DFT results

When F on O's site in amorphous In-Zn oxide (In:Zn = 1:5) (at an O site originally bonded to Zn at 1.90 Å, Zn at 1.91 Å, Zn at 1.92 Å, In at 2.30 Å, Fermi level at the conduction band minimum, against ½F2 and ½O2) is calculated with r2SCAN (remark: a learned potential made the glass; not checked against measurements; one site in one model; may include the glass's own relaxation), the E^f (q = +1) is -0.88 eV.
When the removal of one surface atom as Ti(g) on rearranged form of bare C54-TiSi2(001), after adsorbing 3.8 H per nm² (periodic surface cell, 1.57 nm² in area) is calculated with rev-vdW-DF2//r2SCAN+rVV10 (remark: not checked against measurements; an upper bound), the minimum removal energy over the sites sampled, any ligands coming from the surface is 6.76 eV.
We ran HSE06 on interstitial As in ceria (CeO2) in Fm-3m, cubic (remark: a lower state may be missing; this method missed its lab check on levels) and found that its emission bandwidth at room temperature for hole capture by a center of charge +2 is 0.61 eV.
We ran CCSD(T)//ωB97X-D3(BJ) on O-atom loss on electron ionization of gaseous SeO2(OH) (products: SeO(OH)⁺ + O + 2 e⁻) (remark: not checked against measurements) and found that its thermochemical threshold Eth(0 K) is 11.48 eV.
When LiCaGe2 in Pnma (r2SCAN structure, axes b < a < c) is calculated with HSE06, the ballistic conductance per unit area across the (111) plane is 0.318 ×10¹⁵ S/m².
When Ta-site Ag in amorphous Cu50Ta50 (average over sites) is calculated with r2SCAN (remark: not checked against measurements; a learned potential made the glass; only 2 sites gave a value), the site-substitution energy against elemental bulk Ag and Ta is 1.02 eV.
We ran r2SCAN+rVV10 on wz-Al0.75Sc0.25N with a cation-site Y concentration of 16.7% ((0001) film, +1% biaxial strain, one Al28Sc12Y8N48 SQS, single-domain) (remark: not checked against measurements) and found that its piezoelectric coefficient e33 is 2.80 C/m2, its piezoelectric coefficient e31 is -0.74 C/m2, its piezoelectric coefficient e15 is -0.24 C/m2 and its clamped-film piezoelectric coefficient e31,f is -2.70 C/m2.
When Si3H8 adsorbed on Si-terminated IrSi(011) (axes b < a < c) is calculated with rev-vdW-DF2 (remark: some starts fell apart, so it may be short-lived), the change in zero-point vibrational energy (ZPVE) upon adsorption is -0.03 eV, the q_Bader(ads) is 0.02 e, the ΔΦ (after minus before adsorption) at one adsorbate per 1.57 nm² is -0.45 eV and the harmonic ν_max of the adsorbate is 2164 1/cm.
When a single F atom adsorbed on monolayer WSe2 is calculated with transition-state theory on r2SCAN+rVV10 (remark: this method missed its lab check on barriers; may depend on the cell and k-mesh), the hopping rate per path in the easiest direction at 25 °C is 5.7e+08 s⁻¹, the hopping rate per path in the easiest direction at 100 °C is 3.5e+09 s⁻¹, the hopping rate per path in the easiest direction at 250 °C is 2.7e+10 s⁻¹ and the hopping rate per path in the easiest direction at 400 °C is 8.6e+10 s⁻¹.
We ran ωB97M-V//ωB97X-D3(BJ) on electron-impact ion-pair formation from gas-phase RuO2H giving RuO2⁺ and H⁻ (remark: not checked against measurements) and found that its thermochemical threshold Eth(0 K) is 11.75 eV.
We ran rev-vdW-DF2//r2SCAN+rVV10 on BuNH2 adsorbed on diamond(100)-(2×1), with one H on each dimer atom (molecularly adsorbed at 0.99 per nm²) (remark: not checked against measurements) and found that its adsorption energy, defined as E(adsorbate/surface) − E(surface) − E(free adsorbate) is -0.38 eV.
When an O atom (bonded to 3 In and 1 Ga at 1.90 to 2.46 Å) in InGaZnO4 (amorphous, quench rate = 270 K/ps) (undefected host, quenched structure no. 6) is calculated with r2SCAN (remark: such values missed their lab check; a learned potential made the glass), the ¹⁷O C_Q is 2.21 MHz and the electric-field-gradient (EFG) asymmetry η is 0.23.
When the fcc Cu(111) / 1 atomic plane of hcp Ru(0001) / fcc Cu(111) junction (listed from the bottom up, coherent, strained by up to 6.5%, close-packed rows parallel, the two leads aligned) is calculated with PBEsol + Landauer transport (remark: the same calculation in r2SCAN missed its lab check on sharp joins of pure metals; an idealized interface; its magnetic state is unsure), the spin-up channel area-specific resistance is 0.687 fΩ m² and the spin-resolved specific resistance (spin down) is 0.687 fΩ m².
We ran HSE06 on r2SCAN geometries on an O atom (bonded to 2 In and 1 Ga at 1.91 to 2.12 Å) in amorphous indium gallium oxide with an atomic In:Ga ratio of 1:1 (undefected host, quenched structure no. 2) (remark: such values missed their lab check; a learned potential made the glass) and found that its ¹⁷O C_Q is 6.22 MHz.
When interstitial C in alpha-quartz silica (total magnetic moment 1 μB for q = -1 and 0 μB for q = -2) is calculated with HSE06, the mass-weighted atomic displacement between the relaxed -1 and -2 charge states is 1.91 amu^½ Å and the peak atomic displacement for the -1/-2 charge-state pair is 0.18 Å.
We ran PBEsol ΔSCF on r2SCAN+rVV10 geometries on a surface O atom (bonded to H and Al, and to Si of the adsorbate; 0.3 Å below the adsorbate-free surface's top heavy atom) beside intact adsorbed SiH2 on amorphous Al2O3 with 7.2 OH groups/nm² (coverage 0.90 × 10¹⁴ cm⁻²) (remark: its lab check passed, but had no case like this; one small patch, and a learned potential made the glass; the surface is metastable, as it has a lower form; at best metastable, as a reacted form is lower; a bond of the surface opens) and found that its O 1s binding energy (referenced to the vacuum level of the adsorbate-free surface, calibrated to one measured line) is 538.41 eV and its EB(O 1s) − EB(substrate O 1s) is 2.36 eV.